First-principles data

crystal; case; theory; remark; result
SiO₂ on (001) silicon; "C on Si's site with added H (charge -1; 3.8 Å into the Si from the interface; nearest its centre are C at 0.6 Å, H at 0.6 Å and Si at 2.1 Å) in a stack"; PBEsol on HSE06 geometries; "atoms' shifts narrowly missed their lab check; one small model of the interface"; "initial-state Si 2p binding-energy shift caused by the defect (mean over 2 atoms 3.7 Å from the defect's centre, the higher in value of 2 sorts there) -0.18 eV; initial-state Si 2p binding-energy shift caused by the defect (one atom 3.8 Å from the defect's centre) -0.61 eV; initial-state O 1s binding-energy shift caused by the defect (one atom 3.9 Å from the defect's centre) -0.61 eV; initial-state Si 2p binding-energy shift caused by the defect (mean over 3 atoms 3.9 Å from the defect's centre, the lower in value of 2 sorts there) -0.36 eV; initial-state Si 2p binding-energy shift caused by the defect (one atom 3.9 Å from the defect's centre, the higher in value of 2 sorts there) -0.32 eV; initial-state Si 2p binding-energy shift caused by the defect (one atom 4.0 Å from the defect's centre) -0.52 eV"
HfO2/SiO2 on Si0.75Ge0.25(001) strained to Si; "N on Si's site with added H (charge 0; 3.2 Å into the Si0.75Ge0.25 from the Si0.75Ge0.25/SiO2 interface at the channel's upper face; nearest its centre are H at 1.0 Å, N at 1.0 Å and Si at 2.1 Å) in a stack"; PBEsol on HSE06 geometries; "atoms' shifts narrowly missed their lab check; one small model of the interface; the alloy is an ordered stand-in"; "initial-state Si 2p binding-energy shift caused by the defect (one atom 2.1 Å from the defect's centre) 0.82 eV; initial-state Si 2p binding-energy shift caused by the defect (mean over 2 atoms 2.2 Å from the defect's centre) 0.84 eV; initial-state Si 2p binding-energy shift caused by the defect (one atom 2.5 Å from the defect's centre) -0.51 eV; initial-state Ge 2p binding-energy shift caused by the defect (mean over 3 atoms 3.6 Å from the defect's centre) 0.05 eV; initial-state Si 2p binding-energy shift caused by the defect (mean over 2 atoms 3.7 Å from the defect's centre) 0.18 eV; initial-state Si 2p binding-energy shift caused by the defect (one atom 3.8 Å from the defect's centre, the lower in value of 2 sorts there) -0.12 eV"
Si₃N₄ on (001) silicon; "N vacancy (charge +1; 3.2 Å into the amorphous Si3N4 from the interface; nearest its centre are Si at 1.5 Å, Si at 1.6 Å and N at 2.3 Å) in a stack"; PBEsol on HSE06 geometries; "atoms' shifts narrowly missed their lab check; one small model of the interface"; "initial-state Si 2p binding-energy shift caused by the defect (one atom 2.8 Å from the defect's centre, the lower in value of 2 sorts there) 0.42 eV; initial-state Si 2p binding-energy shift caused by the defect (one atom 2.8 Å from the defect's centre, the higher in value of 2 sorts there) 1.05 eV; initial-state N 1s binding-energy shift caused by the defect (mean over 2 atoms 2.9 Å from the defect's centre) 0.36 eV; initial-state Si 2p binding-energy shift caused by the defect (one atom 2.9 Å from the defect's centre) 0.70 eV; initial-state N 1s binding-energy shift caused by the defect (one atom 3.0 Å from the defect's centre) 1.07 eV; initial-state N 1s binding-energy shift caused by the defect (one atom 3.1 Å from the defect's centre, the lower in value of 2 sorts there) 0.39 eV"
SiO₂ film on (11-20)-oriented 4H-SiC; "Si vacancy (charge +2; 0.7 Å into the 4H-SiC from the interface; nearest its centre are C at 0.5 Å, O at 1.4 Å and C at 1.6 Å) in a stack"; PBEsol on HSE06 geometries; "atoms' shifts narrowly missed their lab check; one small model of the interface; includes a wider rearrangement of the stack; atoms move off their sites"; "initial-state Si 2p binding-energy shift caused by the defect (one atom 3.0 Å from the defect's centre, the lower in value of 2 sorts there) 1.20 eV; initial-state Si 2p binding-energy shift caused by the defect (one atom 3.0 Å from the defect's centre, the higher in value of 2 sorts there) 1.27 eV; initial-state O 1s binding-energy shift caused by the defect (one atom 3.0 Å from the defect's centre) 3.15 eV; initial-state Si 2p binding-energy shift caused by the defect (mean over 2 atoms 3.1 Å from the defect's centre, the 3rd highest in value of 3 sorts there) 0.88 eV; initial-state Si 2p binding-energy shift caused by the defect (one atom 3.1 Å from the defect's centre, the 2nd highest in value of 3 sorts there) 1.09 eV; initial-state Si 2p binding-energy shift caused by the defect (one atom 3.1 Å from the defect's centre, the highest in value of 3 sorts there) 1.26 eV"